Simulation summary

Q: What does one-shot HSE06 on r2SCAN+rVV10 orbitals and geometries give for a free-standing (101) slab of tetragonal (P42/nmc) ZrO₂ with 8 cation layers (indexing cell: 3.6 × 3.6 × 5.2 Å, adsorbates: none) (remark: this method missed its lab check; the k-mesh can miss a band edge)?
A: The ionisation energy (from the bulk band edge, mean of both faces) is 8.27 eV.

Task: estimate the r2SCAN+rVV10 result for a free-standing (110) film of 12 cation layers cut from tetragonal (P42/nmc) Hf0.5Zr0.5O2 (indexed on a 3.6 × 3.6 × 5.2 Å cell, Hf and Zr in alternate planes, bare) (remark: not checked against measurements; it may have no barrier to the lower form; only metastable; the k-mesh can miss a band edge).
Answer: ionisation energy (face with the higher vacuum level) 7.52 eV, ionisation energy (face with the lower vacuum level) 7.32 eV, electron affinity (face with the higher vacuum level) 3.55 eV, electron affinity (face with the lower vacuum level) 3.35 eV and calculated band gap (counting any surface states) 3.97 eV

Q: What does one-shot HSE06 on r2SCAN+rVV10 orbitals and geometries give for a free-standing (110) film of 5 cation layers cut from rutile (P42/mnm) SnO2 (bare) (remark: not checked against measurements; the k-mesh can miss a band edge)?
A: The ionisation energy (mean of both faces) is 8.57 eV.

Q: What does r2SCAN+rVV10 give for a free-standing (101) film of 6 cation layers cut from rutile (P42/mnm) TiO2 (2×1 cell, with 2 × (O replaced by 2 F) on each face per 50 Å² cell) (remark: the same calculation in HSE06 missed its lab check; the k-mesh can miss a band edge)?
A: The ionisation energy (from the bulk band edge, mean of both faces) is 8.18 eV.

Task: estimate the one-shot HSE06 on r2SCAN+rVV10 orbitals and geometries result for a substrate-free film of 9 cation planes cut parallel to (110) from a halite-type MgO crystal (Fm-3m) (pristine surface) (remark: this method missed its lab check; the k-mesh can miss a band edge).
Answer: ionisation energy (from the bulk band edge, mean of both faces) 6.58 eV

Task: estimate the one-shot HSE06 on r2SCAN+rVV10 orbitals and geometries result for a free-standing (111) film of 6 cation layers cut from polar orthorhombic (Pca21) HfO2 (polar axis c, 1×2 cell, with 2 × (OH⁻ added on the positive face and H⁺ added on the negative face) per 90 Å² cell) (remark: this method missed its lab check; sensitive to the arrangement of H; the k-mesh can miss a band edge).
Answer: ionisation energy (from the bulk band edge, polarization's positive face) 7.62 eV and ionisation energy (from the bulk band edge, polarization's negative face) 7.25 eV

Q: What does r2SCAN+rVV10 give for a free-standing α-Al₂O₃(011̄2) thin film (corundum, R3̄c, 8 cation layers) (reference cell for hkl: 4.8 × 4.8 × 13.0 Å, adsorbate loading per face: 2 H₂O per 24 Å²) (remark: not checked against measurements; sensitive to the arrangement of H; the k-mesh can miss a band edge)?
A: The ionisation energy (mean of both faces) is 6.75 eV, the electron affinity (mean of both faces) is 0.69 eV and the calculated band gap (counting any surface states) is 6.07 eV.

Task: estimate the one-shot HSE06 on r2SCAN+rVV10 orbitals and geometries result for a free-standing (101) slab of tetragonal (P42/nmc) ZrO₂ with 6 cation layers (indexed using lattice constants 3.6 × 3.6 × 5.2 Å, uncoated, 1 V_O and 1 Zr-site Sr per lateral cell of 45 Å², dopants confined to the outermost cation plane) (remark: not checked against measurements; the k-mesh can miss a band edge).
Answer: ionisation energy (face near the dopants) 7.00 eV, ionisation energy (far face) 7.79 eV, electron affinity (face near the dopants) 1.62 eV, electron affinity (far face) 2.40 eV and calculated band gap (counting any surface states) 5.39 eV

Task: estimate the r2SCAN+rVV10 result for a freestanding HfO₂ membrane with (001) faces and 6 cation layers, derived from the polar oIII polymorph (Pca2_1) (polar axis c, 1×2 cell, with 2 × (OH⁻ added on the positive face and H⁺ added on the negative face), doped with 1 Y for Hf and 1 interstitial H per 52 Å² cell, dopants in the outermost cation layer at the polarization's negative face) (remark: not checked against measurements; sensitive to the arrangement of H; the k-mesh can miss a band edge).
Answer: ionisation energy (polarization's positive face) 6.87 eV, ionisation energy (polarization's negative face) 5.61 eV, electron affinity (polarization's positive face) 2.69 eV, electron affinity (polarization's negative face) 1.44 eV and calculated band gap (counting any surface states) 4.18 eV

Q: What does one-shot HSE06 on r2SCAN+rVV10 orbitals and geometries give for free-standing wz-AlN(101̄0) (bulk space group P6_3mc, thickness of 6 cation layers) (relaxed in-plane lattice parameters, as-cut surface areas, clean surfaces) (remark: not checked against measurements; the k-mesh can miss a band edge)?
A: The ionisation energy (mean of both faces) is 6.42 eV, the electron affinity (mean of both faces) is 2.46 eV and the calculated band gap (counting any surface states) is 3.95 eV.

Q: What does r2SCAN+rVV10 give for free-standing wz-ZnO(0001) (bulk space group P6_3mc, thickness of 4 cation layers) (2×2 surface unit cell (36 Å²) with 2 each of OH⁻ and H⁺ adsorbed on the positive and negative sides, respectively) (remark: the same calculation in HSE06 missed its lab check; sensitive to the arrangement of H; the k-mesh can miss a band edge)?
A: The ionisation energy (from the bulk band edge, polarization's positive face) is 4.21 eV and the ionisation energy (from the bulk band edge, polarization's negative face) is 4.95 eV.

Q: What does one-shot HSE06 on r2SCAN+rVV10 orbitals and geometries give for a free-standing (101) film of 6 cation layers cut from tetragonal (P42/nmc) HfO2 (indexed on a 3.6 × 3.6 × 5.2 Å cell, bare, doped with 1 Ce for Hf per 45 Å² cell, dopants in the second cation layer) (remark: not checked against measurements; the doped film is only metastable; the k-mesh can miss a band edge)?
A: The ionisation energy (face near the dopants) is 7.91 eV, the ionisation energy (far face) is 7.90 eV, the electron affinity (face near the dopants) is 3.46 eV, the electron affinity (far face) is 3.45 eV and the calculated band gap (counting any surface states) is 4.45 eV.